* reaction SiI* → I* + Si* on Si-terminated CoSi<sub>2</sub>(111): harmonic transition-state theory on RPBE//rev-vdW-DF2 log10 k<sub>fwd</sub> (s⁻¹) at 200 °C 5.3, log10 k<sub>fwd</sub> (s⁻¹) at 300 °C 6.7, log10 k<sub>fwd</sub> (s⁻¹) at 400 °C 7.6, log10 of the backward rate constant in site⁻¹ s⁻¹ at 300 °C and unit coverages 7.2
* freestanding ZrO<sub>2</sub> membrane with (112) faces and 8 cation layers, derived from the tetragonal P42/nmc polymorph, planes indexed using lattice constants 3.6, 3.6, 5.2 Å, after adsorption of 1 H<sub>2</sub>O on each face of the 37 Å² cell: PBEsol on r2SCAN+rVV10 geometries (remark: not checked against measurements; it may have no barrier to the lower form; sensitive to the arrangement of H; only metastable) absolute difference in E<sub>vac</sub> between the top and bottom surfaces 0.01 eV
* vacuum-separated HfO<sub>2</sub> (010) slab containing 6 cation layers and constructed from the monoclinic structure (space group P21/c), each face with 2 O exchanged for NH per 26 Å²: r2SCAN+rVV10 (remark: not checked against measurements) size of the in-plane polar shift between the cation and anion sublattices in the middle of the film 0.049 Å, magnitude of the cation off-centring relative to the anions, perpendicular to the surface, at the centre of the film 0.000 Å
* β-Si<sub>3</sub>N<sub>4</sub>(0001) with 6.0 NH<sub>2</sub>/nm² and 6.0 NH/nm², band of the N-H stretch of NH bonded to two Si (the lower in wavenumber of 2 such; one mode per cell) at the reacting site after the step N-H* + Hf(OMe)4 → N-Hf(OMe)3* + MeOH, simulation cell of 1.5 nm²: rev-vdW-DF2 (remark: the product may have lower forms) mean internuclear distance r of the bonds taking part in the stretch 1.025 Å
* reaction of adsorbed Al(CH<sub>3</sub>)<sub>2</sub> with adsorbed MoO<sub>2</sub>F<sub>2</sub> to form adsorbed Al(CH<sub>3</sub>)<sub>2</sub>F and MoO<sub>2</sub>F on Mo(110): optB88-vdW//rev-vdW-DF2 (remark: this method puts whole depositions too far uphill; a pose with a barely broken bond is lower) ΔE<sub>rxn</sub> (species adsorbed separately) -0.70 eV
* Cu (space group Fm-3m), free-standing (100) slab, 0.72 nm thick,, 4-atomic-layer slab, ordered Cl adsorption on the top side at a coverage of 7.8 × 10¹⁴ atoms/cm²: RPBE on rescaled r2SCAN geometries electronic density of states D(E<sub>F</sub>) per atom of the conducting material 0.347 states/(eV atom)
* α-quartz SiO2 (space group P3221), Mg on Si's site next to a vacancy of O, charge -1, spin 1/2, about C1 symmetry, nucleus: O with 2 Si at 1.61 Å, 1.61 Å from the atom with the most spin: hybrid DFT (HSE06) principal component of A(¹⁷O) with the smallest absolute value -71.4 MHz, principal component of A(¹⁷O) with the second-largest magnitude -72.2 MHz, largest-magnitude principal value of the ¹⁷O hyperfine tensor -96.0 MHz, A<sub>iso</sub>^core(¹⁷O) 4.83 MHz
* 3L WSe<sub>2</sub> (AbA/BcB/AbA), bottom-up stacking notation, uppercase anions: rev-vdW-DF2 (remark: not checked against measurements) theoretical energy band gap 1.17 eV
* a-InGaZnO<sub>4</sub> at a low density of 4.75 g/cm³, O atom (neighbours Ga at 1.84 Å (which has 4 O), Ga at 1.90 Å (4 O), In at 2.11 Å (4 O); 2.3 Å from the defect) at an O vacancy (charge +2; the missing O was bonded to 1 In and 2 Ga; nearest metals In at 2.5 Å, Ga at 2.6 Å, Ga at 2.8 Å, Zn at 3.3 Å and Zn at 3.3 Å): r2SCAN with a full core hole (remark: such values missed their lab check; a learned potential made the glass) defect-induced shift of the same atom's O K-edge onset -0.21 eV, O K-edge XAS spectral centroid relative to that of the same atom in the absence of the defect -0.15 eV
* gaseous bis(1-dimethylamino-2-methyl-2-propoxo)germanium (Ge(dmamp)2), C atom (bonded to 2 H, N and C; C-N 1.46 Å, C-C 1.54 Å), isolated molecule: r2SCAN on r2SCAN+rVV10 geometries C Bader charge (ground state) 0.36 e, net Bader charge of the core-ionized carbon atom, core-hole charge included -0.73 e
* Si(111) surface with each topmost Si atom bonded to one H atom, etch step (*Si)GeH2F + HCl(g) → *SiH + GeH2ClF(g) (HCl breaking the last Ge-Si back bond), in-plane cell area of 1.15 nm²: transition-state theory on HSE06-D3(BJ)//r2SCAN+rVV10 (remark: r2SCAN+rVV10 missed its lab check on barriers) log10 reaction rate (s⁻¹ per free site, from gas, 1 Torr, 25 °C) -19.3, log10 reaction rate (s⁻¹ per free site, from gas, 1 Torr, 250 °C) -10.1, log10 reaction rate (s⁻¹ per free site, from gas, 1 Torr, 600 °C) -5.0, log10 of the rate constant in s⁻¹ for passage from the adsorbed state through the TS at 25 °C -14.8, log10 of the rate constant in s⁻¹ for passage from the adsorbed state through the TS at 250 °C -3.4, log10 of the rate constant in s⁻¹ for passage from the adsorbed state through the TS at 600 °C 2.6
* m-HfO<sub>2</sub> (space group P21/c) with substitutional Gd at 12.5% and Ce at 6.25% of cation sites plus charge-compensating vacancies at 3.12% of O sites, unstressed, disorder represented by a single Hf<sub>26</sub>Gd<sub>4</sub>Ce<sub>2</sub>O<sub>62</sub> quasirandom cell: hybrid DFT (HSE06) (remark: not checked against measurements) min(a<sub>pc</sub>, b<sub>pc</sub>, c<sub>pc</sub>) 5.212 Å, second-longest pseudocubic lattice parameter 5.218 Å, longest pseudocubic lattice parameter 5.382 Å